crystal & symmetry & case & theory & remark & formation energy [eV] \\
\hline
Au₂P₃ & C2/m, #12 & neutral vacancy on the P sublattice (3-fold site), Au-rich case, periodic cell with 30 atoms & PBE+D3(BJ) & doubtful: it includes the strain energy of another functional's geometry & 1.83 \\
InAuSb2 & P3m1 & neutral Sb-on-In antisite, 36-atom cell, from the pure elements & PET-OMat-S (machine-learned potential) & - & -0.14 \\
ordered ScIn₀.₅Ga₀.₅O₃ & P-3m1, #164 & neutral Ga-on-Sc antisite defect, relative to the pure elements, supercell of 30 atoms & MACE-MPA-0 (machine-learned potential) & - & 3.84 \\
Heusler TiNi₂Al & - & neutral Al-on-Ni antisite defect, relative to the pure elements, supercell of 32 atoms & DFT-r2SCAN & - & 0.85 \\
ordered Sn₀.₆Si₀.₄ & R-3m, #166 & neutral vacancy on the Si sublattice (next to 4 Sn), Sn-rich case, periodic cell with 30 atoms & SevenNet-0 (machine-learned potential) & - & 0.19 \\
CoAl₃ & P4/mmm, #123 & neutral vacancy on the Co sublattice, Co-rich case, periodic cell with 32 atoms & SCAN & doubtful: it includes the strain energy of another functional's geometry & 1.61 \\
AlBN₂ & Pmc2₁, #26 & neutral H interstitial, relative to the pure elements, supercell of 64 atoms & RPBE & doubtful: it includes the strain energy of another functional's geometry & 3.55 \\
ThRhAl & P31m, #157 & neutral vacancy on the Rh sublattice (next to 6 Al and 3 Th), relative to the pure elements, supercell of 27 atoms & DFT-r2SCAN & - & 3.56 \\
MnP-type platinum silicide & - & neutral Si-on-Pt antisite defect, Pt-rich case, periodic cell with 32 atoms & SevenNet-0 (machine-learned potential) & - & 3.32 \\
In₃Te₄ & Fd-3m, #227 & neutral C interstitial, In-rich case, periodic cell with 28 atoms & DFT-PBEsol & doubtful: the cells may differ in a second way, such as a distortion that only some of them made, so their differences needn't come from the stated change & 2.87 \\
Co2ZrSi2 & I4/mmm & neutral Si vacancy, 25-atom cell, from the pure elements & PET-OMat-S (machine-learned potential) & - & 3.30 \\
MgZn₂Te₃ & Pmm2, #25 & neutral vacancy on the Zn sublattice (site 2 of 3), relative to the pure elements, supercell of 24 atoms & MACE-MPA-0 (machine-learned potential) & - & 2.04 \\
In2SbBi & P4mm & neutral In-on-Sb antisite, 32-atom cell, from the pure elements & vdW-DF-C09 & doubtful: it includes the strain energy of another functional's geometry & 0.36 \\
orthorhombic tridymite (silica) & C222₁, #20 & neutral vacancy on the Si sublattice, O-rich case, periodic cell with 36 atoms & MACE-MPA-0 (machine-learned potential) & - & 6.84 \\
ordered Cd₀.₅Zn₀.₅S₀.₅Se₀.₅ & P3m1, #156 & neutral vacancy on the Cd sublattice (next to 3 S and 1 Se), relative to the pure elements, supercell of 32 atoms & SCAN & doubtful: it includes the strain energy of another functional's geometry & 4.01 \\
Co2FeSi & Fm-3m & neutral Fe vacancy, 32-atom cell, from the pure elements & DFT-PBEsol & - & 0.36 \\
Ti₄CN₃ & P4/mmm, #123 & neutral N-on-C antisite defect, relative to the pure elements, supercell of 32 atoms & DFT-PBEsol & - & -1.98 \\
SnSiGe2 & R3m & neutral Ge vacancy (next to 1 Si and 3 Sn), 28-atom cell, from the pure elements & PET-OMAD-S (machine-learned potential) & - & 1.09 \\
HfTiVN₃ & P3m1, #156 & neutral vacancy on the Hf sublattice, relative to the pure elements, supercell of 24 atoms & DFT-PBEsol & - & 2.28 \\
ordered Cs₀.₂₅K₀.₇₅Cl & Pm-3m, #221 & neutral vacancy on the Cl sublattice (next to 6 K), relative to the pure elements, supercell of 32 atoms & DFT-r2SCAN & doubtful: it includes the strain energy of another functional's geometry & 4.73 \\
LaYTa₂O₈ & C2, #5 & neutral Y-on-Ta antisite defect (site 2 of 2), relative to the pure elements, supercell of 24 atoms & SevenNet-l3i5 (machine-learned potential) & - & 4.16 \\
CdZn₂S₃ & P3m1, #156 & neutral vacancy on the S sublattice (next to 3 Cd and 1 Zn), relative to the pure elements, supercell of 24 atoms & DFT-r2SCAN & - & 2.35 \\
Mn2ZrTiO6 & R3 & neutral Zr vacancy, 40-atom cell, from the pure elements & DFT-PBEsol & - & 6.48 \\
GaAl₅N₆ & Cm, #8 & neutral vacancy on the Al sublattice (site 2 of 5), relative to the pure elements, supercell of 36 atoms & DFT-PBE & - & 9.07 \\